Simulation summary

1. orthorhombic AuIrLi2 (Imm2): r²SCAN atomic volume 14.2 Å³ per atom
2. monoclinic Ba5O9Zr2 (P2/c), temperature: 300: r²SCAN r2SCAN Boltzmann-transport lattice thermal conductivity κl along the best-conducting direction at 300 K 1.72 W/(m·K), mean κ_lat at 300 K with no phonon–isotope scattering (r2SCAN phonon BTE) 1.34 W/(m·K), 4ph scattering rate Γ_4ph normalised by the total rate for heat-carrying modes at 300 K (BTE with r2SCAN force constants) 11 %, phonon mean free path at which the normalized cumulative κL reaches 0.5 (BTE with r2SCAN, T = 300 K) 5.2 nm
3. monoclinic ordered GaBr1.5Cl0.5 (Cm): r2SCAN+D4 formation energy per atom -0.95 eV per atom
4. monoclinic KBr3 (potassium tribromide) (C2/c): G₀W₀@r2SCAN (with r2SCAN's spin-orbit coupling added) calculated lowest direct energy gap at the G0W0 level including spin–orbit interaction 4.55 eV, calculated G₀W₀+SOC gap difference Eg(direct) − Eg(fundamental) 0.14 eV